Crystal, Space group, Case, Functional, Remark, Result
Ca3OZn, R-3m, -, HISS, -, electronic density of states near the Fermi level (within about 0.4 eV) 0.383 states/eV per atom
MoIr3O8, R-3, -, PBEsol, -, electronic density of states near the Fermi level (within about 0.4 eV) 0.375 states/eV per atom
Sb2SeY3, P-3m1, "I_Se defect, 1/4 substitution", HSE12s, -, electronic density of states near the Fermi level (within about 0.4 eV) 0.314 states/eV per atom
Ga2SnSr5, Fmmm, -, r²SCAN+SOC, -, electronic density of states near the Fermi level (within about 0.4 eV) 0.748 states/eV per atom
MnPtCu2, P4/mmm, -, BEEF-vdW, -, electronic density of states near the Fermi level (within about 0.4 eV) 0.419 states/eV per atom; spin polarization around the Fermi energy -39.47 %; largest local spin magnetic moment μ_spin 3.844 Bohr magnetons
Sc3CoAg2, Cmmm, "neutral Ag vacancy (next to 6 Ag and 8 Sc), 36-atom cell", r2SCAN, -, electronic density of states near the Fermi level (within about 0.4 eV) 0.747 states/eV per atom
RhV15, Pm-3m, "neutral Rh_V defect (site 2 of 4), 32-atom host supercell", HSE06, -, electronic density of states near the Fermi level (within about 0.4 eV) 0.985 states/eV per atom
Al4Au3Ca2Mg, C222, "Pb_Al defect (site 1 of 3), 1/12 substitution", HSE06, -, electronic density of states near the Fermi level (within about 0.4 eV) 0.422 states/eV per atom
Al5Mo, P6322, "Be_Al defect (site 1 of 3), 1/40 substitution", r²SCAN+SOC, -, electronic density of states near the Fermi level (within about 0.4 eV) 0.187 states/eV per atom
yttrium hexaboride (YB6), Pm-3m, "Sc_Y defect, 1/4 substitution", r2SCAN, -, electronic density of states near the Fermi level (within about 0.4 eV) 0.129 states/eV per atom
InNiSe3Zr, Cmcm, "Co_Ni defect, 1/6 substitution", r²SCAN+rVV10, "doubtful: the cells may differ in a second way, such as a distortion that only some of them made, so their differences needn't come from the stated change", electronic density of states near the Fermi level (within about 0.4 eV) 0.346 states/eV per atom
Au6CuInSn8, P-3m1, "neutral Au vacancy (next to 1 Au and 6 Sn), 48-atom cell", PBEsol, -, electronic density of states near the Fermi level (within about 0.4 eV) 0.388 states/eV per atom
Sc2ZrCo3, P4/mmm, -, PBEsol, -, electronic density of states near the Fermi level (within about 0.4 eV) 0.638 states/eV per atom; spin polarization around the Fermi energy 13.66 %; VRH shear modulus G 59.08 GPa; Hill Young's modulus EH 154.0 GPa; elastic modulus C11 224.2 GPa; elastic modulus C12 93.31 GPa
Ir7Nb, Fm-3m, -, HSE06, -, electronic density of states near the Fermi level (within about 0.4 eV) 0.551 states/eV per atom
In3Al3N5As, Cm, -, PBEsol, -, electronic density of states near the Fermi level (within about 0.4 eV) 0.091 states/eV per atom
Ag8Ba3Ga3, P-1, -, PBEsol, -, electronic density of states near the Fermi level (within about 0.4 eV) 0.484 states/eV per atom
HfWSi, Pnma, "K substituting for Hf, 1 in 8", HSE06, -, electronic density of states near the Fermi level (within about 0.4 eV) 0.234 states/eV per atom
IrRu9, P-6m2, -, LDA, "doubtful: the average over energy may be far from the value at the Fermi level itself, and can even change the other way", electronic density of states near the Fermi level (within about 0.4 eV) 0.826 states/eV per atom
F6NbRb2, P-3m1, "Cl_F defect, 1/18 substitution", r²SCAN+rVV10, -, electronic density of states near the Fermi level (within about 0.4 eV) 0.829 states/eV per atom
BMg2Pt6, Fm-3m, "Cd_Mg defect, 1/8 substitution", optPBE-vdW, -, electronic density of states near the Fermi level (within about 0.4 eV) 0.498 states/eV per atom
CsCl-type InRh, Pm-3m, "Mg_In defect, 1/16 substitution", PBEsol, -, electronic density of states near the Fermi level (within about 0.4 eV) 0.463 states/eV per atom
ordered Sn0.0625Si0.9375, P3m1, -, AM05, -, electronic density of states near the Fermi level (within about 0.4 eV) 0.074 states/eV per atom
Na3N, Pm-3m, -, vdW-DF-cx, -, electronic density of states near the Fermi level (within about 0.4 eV) 0.688 states/eV per atom
hexagonal tricobalt nitride, -, -, HSE06, doubtful: the cell isn't fully relaxed, electronic density of states near the Fermi level (within about 0.4 eV) 0.206 states/eV per atom; spin polarization around the Fermi energy -70.35 %; largest local spin magnetic moment μ_spin 2.109 Bohr magnetons